Calculated properties

| Crystal | Case | Functional | Remark | Result |
|---|---|---|---|---|
| amorphous Si2N2O with 1.7 NH2, 3.4 OH and 3.4 NH per nm² | reaction NH2* + H2S → SH* + NH3 (surface group's replacement), 1.18 nm² cell | r2SCAN+rVV10 | not checked against measurements; one patch of a glass that a learned potential made | E_ads before reaction (negative = bound) -0.42 eV |
| fluorine-terminated m-HfO2(-111) with a F surface density of 18.3 nm⁻² | ligand transfer F* + Si(CH3)3(NMe2) → NMe2* + SiF(CH3)3, which hands NMe2 to a top Hf atom (originally bonded to 5 F and 3 O), surface area of 1.31 nm² per cell | HSE06-D3(BJ)//r2SCAN+rVV10 | not checked against measurements; the starting site has a lower form; the surface is metastable, as it has a lower form | reactant adsorption energy before reaction (negative means binding) -0.73 eV; reaction energy from the separated reactants to the separated products 0.01 eV; reaction energy from the separated reactants to the adsorbed products, before desorption -0.47 eV; reaction energy of the product desorption step 0.48 eV; reaction energy from the separated reactants to the separated products, in the surface's lowest form found -0.15 eV |
| bare surface of noncrystalline Al2O3 | etch step CH3Cl(g) → CH3 (on 1 O) + Cl (on 1 Al), with the surface's O-Al and O-Al formed, and O-Al parted (CH3Cl breaking its C-Cl bond), simulation cell of 1.11 nm² | RPBE//r2SCAN+rVV10 | not checked against measurements; one patch of a glass that a learned potential made | E_ads of the reactant (negative if bound) -0.26 eV; relative energy of the product (separated reactants = 0) -0.86 eV |
| α-quartz SiO2(0001) with 9.7 geminal silanols per nm² | etch step (*O)2SiF2 + HF(g) → (*O)SiF3 + *OH (HF breaking the Si-O back bond, with a neighbouring group of the surface as the proton's relay), 1.44 nm² cell | ωB97M-V//r2SCAN+rVV10 | not checked against measurements | reactant adsorption energy before reaction (negative means binding) -0.64 eV |
| ZnF2(110) + 1 ZnF2 unit | ligand transfer F* + SiCl2(CH3)2 → Cl* + SiFCl(CH3)2, which hands Cl to the added Zn atom (originally bonded to 5 F), surface area of 1.65 nm² per cell | HSE06-D3(BJ)//r2SCAN+rVV10 | not checked against measurements | reactant adsorption energy before reaction (negative means binding) -1.03 eV; reaction energy from the separated reactants to the adsorbed products, before desorption -1.83 eV; reaction energy from the separated reactants to the separated products, in the surface's lowest form found -0.90 eV |
| clean Ge(001) 2×1 | reaction Si2Cl6(g) → Si2Cl5* + Cl* (dissociative adsorption; the two halves go to facing atoms of two dimer rows) at whichever two nearby dimer atoms give the lowest path (bare Ge and bare Ge), A = 2.56 nm² per surface cell | RPBE//r2SCAN+rVV10 | not checked against measurements | reactant adsorption energy (negative if bound) 0.75 eV; product energy referenced to the separated reactants -0.29 eV; E_rxn at the most stable site found (product vs. separated reactants) -0.60 eV |
| a-InGaZnO4 slab with a surface OH concentration of 6.9 per nm² | reaction OH* + HCOOH → O2CH* + H2O (surface group's replacement), in-plane supercell area of 1.16 nm² | r2SCAN+rVV10 | not checked against measurements; a more strongly bound state lies off this path; one patch of a glass that a learned potential made; the gas binds more strongly elsewhere, from where a barrier would be higher | E_ads before reaction (negative = bound) -1.06 eV |
| (-111)-oriented β-ZrF4 surface | ligand transfer F* + BBr3 → Br* + BFBr2, which hands Br to a top Zr atom (originally bonded to 6 F), surface area of 1.80 nm² per cell | rev-vdW-DF2//r2SCAN+rVV10 | not checked against measurements | reactant adsorption energy before reaction (negative means binding) -0.40 eV; reaction energy from the separated reactants to the separated products -0.34 eV; reaction energy from the separated reactants to the adsorbed products, before desorption -0.71 eV; reaction energy of the product desorption step 0.37 eV |
| α-AlF3(01-12) at its fivefold site | ligand transfer F* + AlCl(CH3)2 → Cl* + AlF(CH3)2, which hands Cl to a top Al atom (originally bonded to 5 F; already with 1 Cl in place of as many F), 1.92 nm² cell | ωB97M-V//r2SCAN+rVV10 | not checked against measurements; other bonds change too | reactant adsorption energy before reaction (negative means binding) -1.85 eV |
| otherwise H-covered 4H-SiC(0001) with bilayer steps | reaction SiH3CH3(g) → SiH2CH3* + H* (dissociative adsorption) at two neighbouring atoms of a step's edge (bare C and bare C), 2.62 nm² cell | r2SCAN+rVV10 | not checked against measurements | reactant adsorption energy (negative if bound) -0.27 eV; product energy referenced to the separated reactants -3.77 eV |
| CuCl(110) | ligand transfer Cl* + Hdmae → dmae* + HCl (dmae = 2-dimethylaminoethoxide), which hands dmae to a top Cu atom (originally bonded to 3 Cl), 1.60 nm² cell | RPBE//r2SCAN+rVV10 | not checked against measurements; other bonds change too; the whole slab distorted, so it may not be the real surface | reactant adsorption energy before reaction (negative means binding) 0.26 eV |
| bare rutile-phase SnO2(110) slab | ligand transfer O* + TiF4 → O-TiF3* + F*, which hands F to a top Sn atom (originally bonded to 5 O), surface area of 1.29 nm² per cell | HSE06-D3(BJ)//r2SCAN+rVV10 | not checked against measurements; sensitive to the slab's thickness | reactant adsorption energy before reaction (negative means binding) -2.20 eV; energy of reaction, separated reactants to product -2.13 eV |
| clean ruthenium (0001) surface | reaction RuO4 → RuO3* + O* (dissociative adsorption), A = 1.01 nm² per surface cell | rev-vdW-DF2//r2SCAN+rVV10 | not checked against measurements | reactant adsorption energy (negative if bound) -4.09 eV |
| LiF(100) | ligand transfer F* + SiBr(CH3)3 → Br* + SiF(CH3)3, which hands Br to a top Li atom (originally bonded to 5 F), 1.18 nm² cell | HSE06-D3(BJ)//r2SCAN+rVV10 | not checked against measurements | reactant adsorption energy before reaction (negative means binding) -0.59 eV; reaction energy from the separated reactants to the adsorbed products, before desorption -0.04 eV; reaction energy from the separated reactants to the separated products, in the surface's lowest form found -0.24 eV |
| clean GaP(110) | reaction H2O(g) → OH* + H* (dissociative adsorption; OH goes to the Ga atom and H to the P atom) at two bonded surface atoms (bare Ga and bare P), 1.25 nm² cell | rev-vdW-DF2//r2SCAN+rVV10 | not checked against measurements | E_ads before reaction (negative = bound) -0.95 eV; final-state energy referenced to the separated reactants -0.68 eV |
| H-Si(110) surface with each top Si atom singly terminated | etch step (*Si)(*SiH)2SiI + HI(g) → (*SiH)2SiI2 + *SiH (HI breaking the Si-Si back bond), simulation cell of 1.25 nm² | HSE06-D3(BJ)//r2SCAN+rVV10 with a CCSD(T) cluster correction | not checked against measurements | E_ads of the reactant (negative if bound) -0.23 eV; relative energy of the product (separated reactants = 0) -0.29 eV |